Computed values

Ge2O3Se (C2) | r2SCAN with independent particles and HSE06's gap, at 589 nm | birefringence at 589 nm, if that lies below the direct gap 0.331 | refractive index at 589 nm, if that lies below the direct gap 1.97